compound, system, functional, remark, result
"interstitial H near the HfO2/InP(001) interface, the InP being In-terminated", "1.3 Å into the InP from interface 2, the lower cation-terminated (001) face of InP against HfO2, bonded to 1 O at charge +1, bonded to 1 Hf + 1 In at charge -1", HSE06, one site in one model; a metastable level; its depth differs with its charge; this method missed its lab check, "thermodynamic charge-state transition energy (0/-1) from the valence band top of InP 0.76 eV; conduction band minimum of InP minus the (0/-1) charge transition level 0.56 eV; defect level (0/-1) above E_V of a-HfO2 2.30 eV; E_C − E_t (0/-1, a-HfO2) 3.26 eV"
In vacancy near the interface of Al2O3 on In-terminated InP(001), "depth 6.5 Å into InP from interface 1 (top cation-terminated InP(001)/Al2O3 interface), bonded to 4 P", TASK, one site in one model; a metastable level in HSE06; the defect moves or rebonds away from this site; the same calculation in HSE06 missed its lab check, thermodynamic charge-state transition energy (0/-1) from the valence band top of InP 1.36 eV; thermodynamic charge-state transition energy (-1/-2) from the valence band top of InP 0.72 eV